- TiSi(210) surface reaction SiI2* → SiI* + I* (Si-terminated slab, cell edges b < c < a): harmonic transition-state theory on RPBE//rev-vdW-DF2 (remark: a bond is so stretched that an adsorbate may be little more than its pieces) log10(kf/s⁻¹) at 200 °C 12.1, log10(kf/s⁻¹) at 300 °C 12.2, log10(kf/s⁻¹) at 400 °C 12.2
- AlI3 adsorbed on Al-terminated θ-CuAl2(001) precovered with 3.8 (Cp) per nm², 1.83 nm² of surface per periodic cell: RPBE//rev-vdW-DF2 (remark: the same calculation in rev-vdW-DF2 missed its lab check on clean surfaces; the surface itself rearranges; an adsorbed state may be short-lived; the search may have missed a lower arrangement of the layer; the clean surface's cell may differ in width; it binds differently on the clean surface) ΔΔE_ads vs. clean surface (positive = weaker binding) 1.09 eV
- amorphous SiO2 with 4.1 OH per nm², H2 adsorbed on a full inhibitor layer of butylphosphonic acid (bound by BuPO3H2 + OH* → PC4H10O3* + H2O; 3.4 per nm²), 1.45 nm² cell: r²SCAN+rVV10 (remark: one patch of a glass that a learned potential made; the slab has a lower form) shortest H(molecule)–H(surface) distance 2.10 Å, Q_Bader(adsorbate) 0.01 e
- one added water molecule (whole or as two hydroxyls) in amorphous In-Zn oxide (In:Zn = 1:1), charge 0, as two hydroxyls, with O bonded to Zn at 1.99 Å, Zn at 2.12 Å, Zn at 2.47 Å, and O bonded to Zn at 2.02 Å, In at 2.22 Å, Zn at 2.36 Å: r2SCAN (remark: a learned potential made the glass) harmonic wavenumber of the highest localised defect vibration (host immobilised) 3744 cm^-1, mean q_Bader of that O -1.29 e
- aqueous reaction H2O + H8Si4 (SMILES [SiH2]1[SiH2][SiH2][SiH2]1) → SiH2(OH)(SiH2SiH2SiH3), undissociated species, c = 1 mol/L, pure H2O as implicit solvent only: ωB97M-V/SMD//B3LYP-D4 (remark: checked against only a few measurements) Gibbs free energy of reaction at 25 °C -95.0 kJ mol⁻¹, electronic reaction energy -118.6 kJ mol⁻¹
- bulk Y2O3 in Ia-3, etch reaction 1/2 Y2O3(s) + 3 HCl(g) + CO(g) → YCl3(CO)(g) + 1.5 H2O(g): rev-vdW-DF2//r²SCAN+rVV10 (remark: only r2SCAN+rVV10 has a lab check's verdict) overall reaction energy, normalized per atom removed 0.53 eV
- OH adsorbed on bare Si(100), with buckled dimers (p(2×2)), coverage 0.85 per nm², intact: rev-vdW-DF2//r²SCAN+rVV10 (remark: the same calculation in r2SCAN+rVV10 missed its lab check) adsorption energy, negative when adsorption is favourable -4.42 eV
- ZnGaInO4 in P2/m, no. 10, Mn atom occupying a Ga lattice site, ordered-cation model, N↑ − N↓ equivalent to 2 μB at q = +2 and 3 μB at q = +1: r2SCAN (remark: one charge would lose its carrier to a band; from an extrapolated curve; such barriers missed their lab check, and real ones can be far lower) Marcus barrier for conduction-band electron capture by the +2 charge state 0.25 eV, Eb (Marcus), hole capture, q = +1 0.29 eV
- dissociative electron ionisation of an isolated TiHF molecule giving neutral TiH, F⁺ and 2 outgoing electrons: ωB97M-V//ωB97X-D3(BJ) (remark: not checked against measurements) reaction threshold energy from thermochemistry at 0 K 23.75 eV
- one Pt atom on a perfect, vacancy-free 1H-MoTe2 ML sheet (freestanding): RPBE on r²SCAN+rVV10 geometries (remark: not checked against measurements) energy barrier for passing through the monolayer from its lowest-energy site 0.88 eV
- gas-phase dissociative electron attachment e⁻ + SiCl(NMe2)3 → Si(NMe2)3 + Cl⁻: ωB97M-V//ωB97X-D3(BJ) (remark: not checked against measurements) reaction threshold energy from thermochemistry at 0 K 1.63 eV
- the intermediate in the aqueous cleavage of the Ge-N bond of Ge(OH)3-NHGe(OH)3 (a cluster model of the oxidised surface of a nitride of Ge) by H3PO4, 3 further explicit waters, etchant at 1 mol/L, associative path; at this point: adduct: B3LYP-D4/C-PCM d(Ge–N) for the bond to the leaving group 2.096 Å
- amorphous mixed oxide of indium, gallium and zinc in the atomic proportions 5:1:3, H atom (neighbours In at 1.85 Å (which has 5 O), Zn at 1.90 Å (4 O); nearest O at 2.62 and 2.69 Å) at an O vacancy holding one H (charge -1; as H on metal; the missing O was bonded to 3 In and 1 Zn; nearest metals In at 1.7 Å, Zn at 2.1 Å, In at 2.5 Å, In at 2.6 Å and In at 3.4 Å): HSE06 on r²SCAN geometries (remark: such values missed their lab check, which had only other elements; a learned potential made the glass; it may ionize in a larger cell; metals trap two of the electrons, and in HSE06 such forms are almost never as stable as charge +1) ²H quadrupole coupling constant C_Q 0.036 MHz, quadrupolar asymmetry parameter ηQ 0.68
- fluorine substituting for oxygen in amorphous indium gallium oxide with In:Ga = 1:2, O site, d(O–Ga) = 1.93, 1.95, 1.97 Å and d(O–In) = 2.15 Å in the defect-free cell: HISS (remark: a learned potential made the glass; not checked against measurements; one site in one model; may include the glass's own relaxation; the ion has left its site, so it's more like an interstitial near a neutral vacancy) Ec − ε(1−/1+) -0.27 eV
- amorphous In-Ga-Zn oxide (In:Ga:Zn = 1:3:2), In atom (bonded to 5 O; 2.85 Å from the defect) at interstitial H (charge -1; as a hydroxyl; nearest metals Zn at 2.4 Å, Zn at 2.5 Å, Zn at 2.8 Å, In at 2.9 Å and Ga at 2.9 Å): r2SCAN (remark: such values missed their lab check, which had only other elements; a learned potential made the glass; metals trap two of the electrons, and in HSE06 such forms are almost never as stable as charge +1) quadrupole coupling constant C_Q of ¹¹⁵In -280 MHz, quadrupolar asymmetry parameter ηQ 0.81
- isolated Pd⁰–In⁰ atom pair, lowest-energy state found, classical scattering from the repulsive branch, as a function of c.m. collision energy: scalar-relativistic LDA (remark: not checked against measurements) momentum transfer cross-section σmt at a collision energy of 100 eV 5.24 Å², momentum transfer cross-section σmt at a collision energy of 300 eV 3.40 Å², momentum transfer cross-section σmt at a collision energy of 1000 eV 1.90 Å², momentum transfer cross-section σmt at a collision energy of 3000 eV 1.05 Å²
- an isolated pair of neutral Na and Ba atoms, lowest electronic state found, head-on collision, by centre-of-mass energy: scalar-relativistic Hartree-Fock (remark: not checked against measurements) minimum approach distance at an energy of 1 eV 2.873 Å, minimum approach distance at an energy of 3 eV 2.281 Å, minimum approach distance at an energy of 10 eV 1.787 Å, minimum approach distance at an energy of 30 eV 1.410 Å, minimum approach distance at an energy of 100 eV 1.031 Å, minimum approach distance at an energy of 300 eV 0.774 Å
- amorphous mixed oxide of indium, gallium and zinc in the atomic proportions 1:4:1, Zn atom (neighbours O at 1.82, 1.97 and 1.99 Å; nearest metal Zn at 2.78 Å; 2.02 Å from the defect) at an O vacancy (charge +1; the missing O was bonded to 1 Ga and 2 Zn; nearest metals Ga at 1.8 Å, Zn at 2.0 Å, Zn at 2.3 Å, Ga at 3.2 Å and Ga at 3.5 Å): HSE06 on r²SCAN geometries (remark: not checked against measurements; a learned potential made the glass; the isotropic part lacks core polarization; this form is never the stable one in HSE06) A_iso(⁶⁷Zn) 54.0 MHz, principal ⁶⁷Zn HFCC (smallest in magnitude) 48.3 MHz, zinc-67 principal hyperfine parameter A of intermediate magnitude 52.7 MHz, principal ⁶⁷Zn HFCC (largest in magnitude) 60.9 MHz
- F⁻ + BCl⁺ ion-pair channel of gas-phase BFCl under electron impact: PBE0-D3(BJ)//ωB97X-D3(BJ) (remark: not checked against measurements) reaction threshold energy from thermochemistry at 0 K 12.07 eV
- the reaction BH3* + Cl* → BH2* + HCl* on Co(0001): RPBE//rev-vdW-DF2 (remark: not checked against measurements) reaction energy with each species adsorbed separately 1.59 eV
- aqueous oxidation of the Si-Si bond of Si(OH)3-SiH2BH3⁻ (a cluster model of boron-doped silicon) by peracetic acid, 3 additional explicit water molecules, 1 M etchant, single-step oxidation: LC-ωPBE-D3(BJ)/SMD//B3LYP-D4 (remark: this method missed its lab check; the change with temperature is unreliable) log10(k_Eyring/s⁻¹) per bond at 80 °C with 1 mol/L etchant -6.2
- MoSi2 in I4/mmm, no. 139, cleavage along the (111) plane, C11b structure, cleaved between layers 0.37 Å apart, both surfaces Si-terminated: r2SCAN rigid decohesion energy at an opening of 0.15 Å 0.167 J/m², rigid decohesion energy at an opening of 0.3 Å 0.571 J/m², rigid decohesion energy at an opening of 0.45 Å 1.096 J/m², rigid decohesion energy at an opening of 0.6 Å 1.666 J/m², rigid decohesion energy at an opening of 0.8 Å 2.415 J/m², rigid decohesion energy at an opening of 1.05 Å 3.245 J/m²
- Σ3 (110) twist grain boundary in fluorite CoSi2: RPBE (remark: not checked against measurements; may include another fault beside the boundary; a lower structure may exist) W_sep 2.46 J/m²
- Li atom dissolved interstitially in amorphous La2O3, q = +1, EF = Eg/2 above the VBM, average of the lowest-energy sites of all cells: PBEsol on r²SCAN geometries (remark: not checked against measurements; a learned potential made the glass; the glass settled further in some cells) incorporation energy with respect to bulk Li -1.81 eV, solution energy (atomic Li reference) -3.49 eV
- unsupported (111) nanosheet comprising 5 cationic layers of m-ZrO2 (P21/c), 4 O_ads (peroxide)/49 Å² on each face: one-shot HSE06 on r²SCAN+rVV10 orbitals and geometries (remark: not checked against measurements; the k-mesh can miss a band edge) ionisation potential averaged over the two faces 8.06 eV, depth of the conduction band minimum below the vacuum level, averaged over both faces 3.65 eV, theoretical band gap (counting any surface states) 4.42 eV
- reaction in which aqueous peracetic acid oxidizes the germanium–hydrogen bond of the Ge(GeH3)2(SiH3)-H cluster model for SiGe, 3 additional explicit water molecules, 1 M etchant, single-step oxidation: ωB97M-V/SMD//B3LYP-D4 (remark: this method missed its lab check; probably too high, as this functional overestimates saddles with a long O-O bond) G(TS) − G(separated reactants) at 25 °C for forming Ge-O and H-O while breaking Ge-H and O-O 121.0 kJ mol⁻¹
- zinc-blende AlAs in F-43m, interstitial Ta: r2SCAN dNN(Ta–Al) at q = +2 2.65 Å, dNN(Ta–Al) at q = +1 2.55 Å, dNN(Ta–Al) at q = 0 2.53 Å
- Si-N bond breaking in silicon nitride (modeled by the cluster Si(NHSiH3)3-NH2) by H2O with assistance from F⁻ in aqueous solution, plus 3 explicit H2O, etchant conc. 1 M, proceeding associatively: ωB97M-V/SMD//B3LYP-D4 (remark: this method missed its lab check; the change with temperature is unreliable; ωB97M-V's Si-N barriers are far below those from measured etch rates) maximum Gibbs energy rise from the reactants or any minimum to a later transition state at 80 °C 116.3 kJ mol⁻¹, log10(k_Eyring/s⁻¹) per bond at 80 °C with 1 mol/L etchant -4.3
- the gas-phase reaction [Au(iPr-fmd)]2 → 2 Au(iPr-fmd), iPr-fmd: N,N'-diisopropylformamidinato: r²SCAN-D4//PBE0-D3(BJ) (remark: not checked against measurements) 298 K dissociation enthalpy 526.5 kJ mol⁻¹
- amorphous In-Ga mixed oxide with a molar In-to-Ga ratio of 1:1, O atom (neighbours In at 2.03 Å (which has 6 O), In at 2.07 Å (6 O), In at 2.14 Å (6 O)), quenched structure 3, no defects, broadening of 1 eV, energy axis shifted so the ZnO peak matches experiment: r²SCAN with half a core hole (remark: not checked against measurements; a learned potential made the glass) O K-edge XAS peak cross-section (1st of 2 peaks) 1.19 Mb, O K-edge XANES peak height (absolute cross section, 2nd of 2 peaks) 0.93 Mb
- AlN, interstitial C atom, charge +1, spin 1/2, about Cs symmetry, nucleus: N with 1 C at 1.24 Å and 2 Al at 1.91 Å, with the most spin: HSE06 atomic p spin population ρp (PAW sphere) 0.308 electrons
- the gas-phase insertion TiCl4 + SiF2 → Ti(SiClF2)Cl3: PBE0-D3(BJ) on a saddle from the learned potential OrbMol-v2 (remark: not checked against measurements; DFT didn't confirm this saddle) electronic energy of the singlet transition state relative to the separated reactants -14.2 kJ mol⁻¹